First-principles data

Formula  Case  Functional  Remark  Enthalpy at 298 K relative to the separated reactants [kJ/mol]
pre-reaction complex of the gas-phase ligand exchange Al(C2H5)2Cl + Zn(C2H5)2 → Al(C2H5)3 + Zn(C2H5)Cl  total electron spin 0  PW6B95-D3(BJ)//ωB97X-D3(BJ)  not checked against measurements  -57.9
reactant complex of the gas-phase protolysis Pt(CH3)CpCl2 + HCl → PtCpCl3 + CH4  total electron spin 0  PW6B95-D3(BJ)//ωB97X-D3(BJ)  not checked against measurements  -31.6
intermediate of the gas-phase ligand exchange NbH3Cp2 + AlH3 → NbH4Cp + AlH2Cp  singlet, with both the reactant and the product bonds  PW6B95-D3(BJ)//ωB97X-D3(BJ)  not checked against measurements  -6.7
reactant complex of the gas-phase addition WOF4 + SiH3N(CH3)2 → W(N(CH3)2)(SiH3O)F4  total electron spin 0  PW6B95-D3(BJ)//ωB97X-D3(BJ)  not checked against measurements  -59.3
the product complex of the gas-phase ligand exchange Ti(CH3)2F2 + Al(CH3)3 → Ti(CH3)3F + Al(CH3)2F  singlet  PBE0-D3(BJ)//ωB97X-D3(BJ)  not checked against measurements  -89.3
the reactant complex of the gas-phase reaction WF6 + Si(NH2)(OSiH3)3 → W(NH2)F5 + SiF(OSiH3)3  singlet; second reactant: a molecular model of an amino group on oxide; surface modeled: silicon oxynitride  PW6B95-D3(BJ)//ωB97X-D3(BJ)  not checked against measurements  -43.4
pre-reaction complex of the gas-phase ligand exchange WH3(O)Cl + AlH3 → WH4(O) + AlH2Cl  total electron spin 0  r2SCAN-D4//ωB97X-D3(BJ) (ωB97X-V for some structures)  not checked against measurements  -127.8
the reactant complex of the gas-phase oxidative addition RhCl(CO)2 + Cl2 → RhCl3(CO)2  singlet  PBE0-D3(BJ)//ωB97X-D3(BJ)  not checked against measurements  -65.3
reactant complex of the gas-phase ligand exchange Sn(N(CH3)2)4 + Al(CH3)3 → Sn(N(CH3)2)3(CH3) + Al(N(CH3)2)(CH3)2  total electron spin 0  ωB97M-V//ωB97X-D3(BJ)  not checked against measurements  -113.7
encounter complex of RhCl3 and HBr en route to the oxidative-addition product RhHBrCl3 in the gas phase  total electron spin 0  PBE0-D3(BJ)//ωB97X-D3(BJ)  not checked against measurements; a ground state's spin is unsure  -50.8
product complex of the gas-phase ligand exchange Cu(P(CH3)3)(acac) + AlCl3 → Cu(P(CH3)3)Cl + Al(acac)Cl2  singlet; acac: acetylacetonate  ωB97M-V//ωB97X-D3(BJ)  not checked against measurements  -235.9
reactant complex of the gas-phase abstraction Rh(EtCp)(chd) + Br → Rh(cyclo[C(CHCH3)CHCHCHCH])(chd) + HBr  doublet; chd: 1,3-cyclohexadiene  r2SCAN-D4//ωB97X-D3(BJ)  not checked against measurements  -121.9
product complex (PC) for the ligand exchange TaHBr4(g) + AlH3(g) → TaH2Br3(g) + AlH2Br(g)  total electron spin 0  ωB97M-V//ωB97X-D3(BJ)  not checked against measurements  -160.2
the reactant complex of the gas-phase protolysis MoO2(acac)2 + N2H4 → MoO2(NH2NH)(acac) + Hacac  singlet; Hacac: acetylacetone (enol), acac: acetylacetonate  PW6B95-D3(BJ)//ωB97X-D3(BJ)  not checked against measurements  -32.5
the reactant complex of the gas-phase protolysis Al(OH)2F + H2O → Al(OH)3 + HF  singlet  PBE0-D3(BJ)//ωB97X-D3(BJ)  not checked against measurements  -98.6
the product complex of the gas-phase ligand exchange Ni(Me-amd)2 + AlH3 → NiH(Me-amd) + AlH2(Me-amd)  singlet; Me-amd: N,N'-dimethylacetamidinate  r2SCAN-D4//ωB97X-D3(BJ)  not checked against measurements; spin-contaminated  -241.3
reactant complex of the gas-phase ligand exchange Sc(N(CH3)2)3 + SiH2Cl2 → Sc(N(CH3)2)2Cl + SiH2ClN(CH3)2  total electron spin 0  r2SCAN-D4//ωB97X-D3(BJ)  not checked against measurements  -75.7
reactant complex of the gas-phase reaction HfCp2Cl2 + cyclo[OSiH2OSiH2OSiH2] → Hf(OSiH2OSiH2OSiH2(cyclo[CHCHCHCHCH]))CpCl2  singlet; second reactant: a molecular model of a siloxane ring of three Si; surface modeled: silica  PBE0-D3(BJ)//ωB97X-D3(BJ)  not checked against measurements  -26.4
reactant complex of the oxidative addition Ir(Me-amd)(CO) + H2O → IrH(Me-amd)(OH)(CO) in the gas phase  singlet; Me-amd: N,N'-dimethylacetamidinate  ωB97M-V//ωB97X-D3(BJ)  not checked against measurements  -101.1
product complex of the gas-phase ligand exchange PtH2(MeCp)(CH3) + AlH3 → PtH3(MeCp) + AlH2(CH3)  total electron spin 0  ωB97M-V//ωB97X-D3(BJ)  not checked against measurements  -123.5
encounter complex of RhCl3 and H2O en route to the oxidative-addition product RhH(OH)Cl3 in the gas phase  total electron spin 0  ωB97M-V//ωB97X-D3(BJ)  not checked against measurements; a ground state's spin is unsure  -101.6
product complex of the gas-phase ligand exchange Ru(CH3)Cp(CO)2 + AlCl3 → RuCpCl(CO)2 + Al(CH3)Cl2  total electron spin 0  ωB97M-V//ωB97X-D3(BJ)  not checked against measurements  -78.9
reactant-side minimum of the gas-phase protolysis Co(acetylacetonate)2 + CH3CH(CH3)OH → Co(CH3CH(CH3)O)(acetylacetonate) + acetylacetone  quartet; Hacac: acetylacetone (enol), acac: acetylacetonate  PW6B95-D3(BJ)//ωB97X-D3(BJ)  not checked against measurements  -30.6
reactant adduct of the vapor-phase abstraction step RuCl2(CO)3 + CH3 → RuCl(CO)3 + CH3Cl  spin multiplicity 2  PW6B95-D3(BJ)//ωB97X-D3(BJ)  not checked against measurements  -75.0
reactant complex of the gas-phase ligand exchange Rh(MeCp)(chd) + AlCl3 → Rh(chd)Cl + Al(MeCp)Cl2  singlet; chd: 1,3-cyclohexadiene  r2SCAN-D4//ωB97X-D3(BJ)  not checked against measurements  -80.5
reactant-side complex (gas-phase protolysis, TiI4 + CH3CH2OH → Ti(CH3CH2O)I3 + HI)  total electron spin 0  PBE0-D3(BJ)//ωB97X-D3(BJ)  not checked against measurements  -45.7
post-reactive complex in the gas-phase reaction of Hf(CH3O)4 with CH3SH to give Hf(CH3O)3(CH3S) and CH3OH  total electron spin 0  PBE0-D3(BJ)//ωB97X-D3(BJ)  not checked against measurements  -13.7
the product complex of the gas-phase abstraction Ga(C2H5)3 + O → Ga(C2H4)(C2H5)2 + OH  triplet  r2SCAN-D4//ωB97X-D3(BJ)  not checked against measurements  -266.8
reactant-side complex (gas-phase protolysis, Ta(NH2)Cl4 + NH3 → Ta(NH2)2Cl3 + HCl)  total electron spin 0  ωB97M-V//ωB97X-D3(BJ)  not checked against measurements  -97.3
intermediate formed when CoCl2 undergoes gas-phase ligand exchange with AlI3 to yield CoClI and AlClI2  quartet, with both the old and the new bonds  ωB97M-V//ωB97X-D3(BJ)  not checked against measurements  -157.1
the product complex of the gas-phase abstraction Ni(tmeda)Cl2 + F → Ni(CH3N(CH2)CH2CH2N(CH3)CH3)Cl2 + HF  doublet; tmeda: tetramethylethylenediamine  r2SCAN-D4//ωB97X-D3(BJ)  not checked against measurements; spin-contaminated  -298.8
pre-reaction complex of the gas-phase abstraction Hf(N(CH3)2)4 + OH → Hf(CH3NCH2)(N(CH3)2)3 + H2O  spin multiplicity 2  PBE0-D3(BJ)//ωB97X-D3(BJ)  not checked against measurements  -238.7